First-principles data

Al1 Mo4 W1 [C2/m], (001) in-plane biaxial strain of +1% by HSE06 → calculated VBM–CBM gap 0.00 eV
TiPd2Cu4 [C2/m], on the lattice of TiPd2Au4 by PBEsol → DOS within ~0.2 eV of E_F 0.524 states/eV per atom
Cu3 Pd5 [P4/mmm] by PBEsol → elastic modulus C33 212.6 GPa, elastic modulus C44 101.0 GPa, Voigt-Reuss-Hill Poisson ratio ν_VRH 0.361, longitudinal sound velocity v_l (polycrystalline) 4.900 km s⁻¹, transverse wave speed c_T in a polycrystalline solid 2.282 km s⁻¹, Debye temperature from elastic constants 322.1 K
Ge1 Se1 Sn1 Te1 [P6_3mc] by HSE06 → calculated E_g (direct) 1.159 eV, hole conductivity effective mass (directional harmonic mean) 0.448 m₀